Calculations on an isolated pair of neutral Zr and Pd atoms (lowest electronic state found, relative to the separate atoms) with scalar-relativistic ωB97M-V (remark: not checked against measurements) yield an E_int at R = 0.7 Å of 904.5 eV, an E_int at R = 0.8 Å of 536.2 eV, an E_int at R = 0.9 Å of 316.7 eV, an E_int at R = 1 Å of 190.3 eV, an E_int at R = 1.1 Å of 116.5 eV and an E_int at R = 1.2 Å of 72.02 eV.

Calculations on Mn segregated at the Σ7 (321)[-111] symmetric tilt grain boundary in fcc Rh (substitutional at a Rh site 1.9 Å from the GB plane, one solute per 0.81 nm²) with DFT (r2SCAN) (remark: this method missed its lab check) yield a dopant or impurity segregation energy, bulk Rh substitutional site as zero (negative if trapped) of -0.05 eV.

Calculations on Ge-Ge bond cleavage in GeHF2-GeH3 (a cluster model of germanium) by HF2⁻ in aqueous solution (microsolvated by 3 extra waters, 1 mol/L etchant, associative route) with LC-ωPBE-D3(BJ)/SMD//B3LYP-D4 (remark: this method missed its lab check; B3LYP-D4 and ωB97M-V disagree, so the saddle may be misplaced; ωB97M-V's barriers for Ge and SiGe are far above those from measured etch rates) yield an effective activation Gibbs energy at 25 °C (maximum rise above the lowest preceding minimum, reactants included) of 154.2 kJ mol⁻¹ and a lg(k/s⁻¹) per bond from Eyring theory at 25 °C and c(etchant) = 1 mol/L of -14.2.

Calculations on randomly placed Ir atoms on Al sites in hexagonal IrAl3 (P63/mmc, No. 194) (6.2 defects per 100 lattice sites, i.e. 8% of the Al sublattice) with DFT-PBEsol (remark: the perfect host distorts too; many defects may have changed form on relaxing) yield a volumetric mass density of 8.57 g/cm^3 and a ΔV/V_0 vs. the defect-free crystal with equal site count (uncertainty ≥ 0.5 percentage points) of 0.0 %.

With LDA on r2SCAN+rVV10 geometries, we obtain for a free-standing (111) film of 5 cation layers cut from rhombohedral (R3) HfO2 (indexed on a 5.1 × 5.1 × 5.1 Å cell, with 1 × (F⁻ added on the positive face and O replaced by F on the negative face) per 44 Å² cell) (remark: not checked against measurements; it may have no barrier to the lower form; only metastable) a specific surface energy (mean of both faces, relative to the crystal and free HF and H2O at 0 K) of 0.70 J/m^2, a ΔE vs. bulk m-phase (P21/c) and free HF and H2O at 0 K of 375.2 meV per cation and a vacuum level (VL) offset of the +P face with respect to the −P face of 0.48 eV.

With LAK, we obtain for cubic HfSb (P213, No. 198) (structure optimized with r2SCAN) a ⟨v_F⟩ of 6.51 ×10⁵ m/s.

Calculations on a Sn atom (in C6H18N3Sn; bonded to 3 N, and to Ir of the surface) of reacted Sn(NMe2)4 (split into C6H18N3Sn (on Ir) and C2H6N (on Ir)) on bare Ir(111) slab (areal coverage of 0.98 per square nanometer) with r2SCAN ΔSCF on r2SCAN+rVV10 geometries (remark: not checked against measurements; other products may be lower) yield a core-level Sn 3d5/2 binding-energy shift (relative to Sn bonded to 4 N in gaseous Sn(NMe2)4, after adding the adsorbate-free surface's work function) of -0.15 eV, an initial-state part of the Sn 3d5/2 shift (relative to Sn bonded to 4 N in gaseous Sn(NMe2)4, after adding the adsorbate-free surface's work function) of 2.14 eV and a final-state (screening) part of the Sn 3d5/2 shift (relative to Sn bonded to 4 N in gaseous Sn(NMe2)4, after adding the adsorbate-free surface's work function) of -2.29 eV.

Calculations on the point defect Cl(S) in 3R-MoS2 (R3m, No. 160) (Wyckoff 3a site, 3-fold coordinated by Mo, mean neighbour distance 2.40 Å) with hybrid DFT (HSE06) (remark: this method missed its lab check) yield a (+1/0) thermodynamic transition level above the valence band edge of 0.85 eV and a (+1/0) thermodynamic transition level below the conduction band edge of 0.49 eV.

With transition-state theory on rev-vdW-DF2//r2SCAN+rVV10, we obtain for the reaction Hf(NMe2)4 → C8H23HfN4* + H* (by C-H scission; Hf(NMe2)4 = tetrakis(dimethylamido)hafnium) at a full inhibitor layer of (dimethylamino)trimethylsilane (bound by SiMe3(NMe2) → SiC5H14N* + ½ H2; 2.0 per nm²) on bare W(110) (1.48 nm² cell, gas at 10 Pa) (remark: not checked against measurements; an unconfirmed saddle; assumes that the H is carried off; the inhibitors move aside, over an unknown barrier; with estimated vibrations) a log10 of the site-normalized net reaction rate in s⁻¹ at 150 °C, with competing channels neglected of -10.4, a log10 of the site-normalized net reaction rate in s⁻¹ at 250 °C, with competing channels neglected of -9.7 and a log10 of the site-normalized net reaction rate in s⁻¹ at 350 °C, with competing channels neglected of -9.2.

Calculations on the gas-phase fragmentation of POF⁺ to F⁺ and neutral PO with ωB97M-V//ωB97X-D3(BJ) (remark: not checked against measurements) yield a dissociation energy at 0 K of 11.18 eV.

Calculations on MnP-type PtSi(010) with one adsorbed Cl atom per cell (134 Å² surface cell) with PBEsol with spin–orbit coupling + Boltzmann transport (remark: the same calculation in r2SCAN missed its lab check on pure metals) yield a diffuse scattering fraction 1 - p (0 for specular scattering) of 0.574, a ⟨Δρ·d⟩ per surface, average over current directions, thick film of 15.94 μΩ cm nm, a surface-scattering contribution to the resistivity–thickness product per surface, thick-film limit, current along [100] of 16.67 μΩ cm nm, a surface-scattering contribution to the resistivity–thickness product per surface, thick-film limit, current along [001] of 15.09 μΩ cm nm, a cross section for diffuse scattering per defect of 34.7 Å² and a Δ(ρt)/n_d with n_d in nm⁻² (clean surface as reference) of 9.62 μΩ cm nm.

With DD-RSH-CAM, we obtain for the point defect Fe(Ge) in cristobalite-like GeSe2 (I-42d, No. 122) (remark: this method missed its lab check) a lower limit of the stable charge states of -2 e.

Calculations on the reaction Si-H* + aniline → Si-NHPh* + H2 on Si(100)(2×1) saturated with one OH/H pair per dimer (all OH on one side of the row) (1.18 nm² surface unit cell) with optB88-vdW//r2SCAN+rVV10 (remark: r2SCAN+rVV10 missed its lab check on barriers) yield an E_a from the adsorbed state of 1.81 eV and an E_TS − E(separated reactants) of 0.94 eV.

Calculations on the 180° domain wall on (010) in polar orthorhombic (Pca21) ZrO2 (with the tetragonal pattern kept and the polar layers shifted by half a cell, strained across the polar axis by 0% along a and +3% along b) with r2SCAN+rVV10 yield a l_av(Zr), domain interior of 2.175 angstrom, a Zr mean bond length (domain wall) of 2.209 angstrom and a Zr mean bond length (moving domain wall, transition state) of 2.254 angstrom.

With HSE06 on r2SCAN geometries, we obtain for an O atom (bonded to 2 Ga and 1 Zn; 2.70 Å from the defect) at an O vacancy (charge 0; the missing O was bonded to 1 In, 1 Ga and 2 Zn; nearest metals Ga at 1.7 Å, In at 1.9 Å, Zn at 2.4 Å, Zn at 2.9 Å and Zn at 2.9 Å) in amorphous mixed oxide of indium, gallium and zinc in the atomic proportions 3:1:2 (remark: such values missed their lab check; a learned potential made the glass; includes a lasting rearrangement of the glass) a ¹⁷O quadrupolar coupling constant C_Q of 4.59 MHz.

Calculations on polar orthorhombic (Pca21) HfO2 with Ca on 3.12% of the cation sites and compensating vacancies on 1.56% of the O sites ((111) film at +1% biaxial strain, one quasi-random Hf31CaO63 cell, uniform polarization reversal with the polar and spacer layers swapping roles) with HSE06 on r2SCAN+rVV10 geometries (remark: not checked against measurements; may be too low, as this method's own top may lie elsewhere; another path to the same state is lower) yield an energy barrier for polarization reversal of 48.0 meV per formula unit.

Experimentally, NbSi2 (P6222) has a work function of 4.34 eV. Calculations on a hexagonal NbSi2(10-10) slab (P6422, No. 181) (outer planes as cut: Nb/Si2/Si/Nb2 at depths of 0.0/0.7/1.3/2.1 Å) with optB88-vdW//rev-vdW-DF2 (remark: not checked against measurements) yield a WF of 3.88 eV.

Calculations on wurtzite ZnO with 75% Mg on the cation sublattice (unstressed, disorder represented by a single Mg36Zn12O48 quasirandom cell) with r2SCAN+rVV10 yield a crystallographic density of 3.584 g/cm^3, an effective IR-active phonon frequency for E ⊥ c of 498 1/cm and an effective polar phonon frequency along the c axis of 435 1/cm.

With DFT (r2SCAN), we obtain for a Zn atom (bonded to 4 O; 2.43 Å from the defect) at interstitial H (charge +1; as a hydroxyl; nearest metals Ga at 2.4 Å, Zn at 2.4 Å, Zn at 2.5 Å, Zn at 2.8 Å and Ga at 2.9 Å) in InGaZnO4 (amorphous) (remark: such values missed their lab check; a learned potential made the glass) a ⁶⁷Zn quadrupole coupling constant (C_Q) of -22.6 MHz and an asymmetry η_Q of the quadrupole coupling tensor of 0.27.

Calculations on WF6 adsorbed on a full inhibitor layer of acetylacetone (enol) (bound by Hacac + NH2* → C5H7O2* + NH3; 3.4 per nm²) on non-crystalline Si3N4 with 4.3 surface NH2 and 4.3 surface NH per square nanometer (1.16 nm² surface unit cell) with rev-vdW-DF2//r2SCAN+rVV10 (remark: not checked against measurements; its electronic state is in doubt; one patch of a glass that a learned potential made; the slab has a lower form) yield a molecular E_ads, negative for exothermic adsorption of -0.29 eV.

Calculations on HF2⁻-induced rupture of the Ge–Ge bond in the model SiGe cluster GeH(SiH3)2-GeH3 in water (3 additional explicit water molecules, 1 M etchant, direct pathway without adduct formation) with r2SCAN-D4/SMD//B3LYP-D4 (remark: this method missed its lab check; no saddle was found, so a constrained structure stands in for it; a structure keeps a stray imaginary mode) yield a ΔG(TS2, Ge–O formation + H transfer) vs. separated reactants at 25 °C of 157.7 kJ mol⁻¹.

With DFT (r2SCAN), we obtain for wurtzite-phase ZnO in which sulfur occupies 2.08% of the anion positions (Zn48O47S supercell, cell shape and volume relaxed to zero stress) (remark: not checked against measurements) a k_t^2 of 7.5 %.

With rev-vdW-DF2, we obtain for an adlayer of CH3O on the Si-terminated (110) surface of Mo5Si3 (1.01 nm² surface supercell) a work function Φ at 1.0 nm⁻² of 4.54 eV, a mean net charge per adsorbate from Bader analysis, coverage 1.0 per nm² of -0.56 e, a work function Φ at 2.0 nm⁻² of 4.25 eV, a mean net charge per adsorbate from Bader analysis, coverage 2.0 per nm² of -0.56 e, a work function Φ at 3.0 nm⁻² of 3.99 eV and a mean net charge per adsorbate from Bader analysis, coverage 3.0 per nm² of -0.57 e.

Calculations on a nearest-neighbor H(i)–H(i) pair in zinc-blende SiGe (alloy with ordered site occupancies, energetically preferred defect structure taken separately for each charge) with hybrid DFT (HSE06) (remark: not checked against measurements) yield a P_min (q = 0), lowest principal value of the elastic dipole tensor P_ij (P > 0 for expansion) of 2.5 eV, an intermediate principal elastic dipole component, charge 0 (sign convention: positive = expansive) of 2.8 eV and a maximum eigenvalue of the elastic dipole tensor P_ij for q = 0 (positive = expansive) of 2.8 eV.